| crystal | case | theory | remark | min. d(B–Ru), adsorbate B to surface Ru [angstrom] | min. d(H–Ru), adsorbate H to surface Ru [angstrom] | maximum adsorption-induced B–H bond length change [angstrom] |
|---|---|---|---|---|---|---|
| B2H6 adsorbed on the Ru(0001)(2×2)-O surface with O in hcp hollows at 1/4 ML | coverage 0.99 × 10¹⁴ cm⁻², molecular state | r²SCAN+rVV10 | at best metastable, as a reacted form is lower in r2SCAN+rVV10 | 2.60 | 1.77 | 0.076 |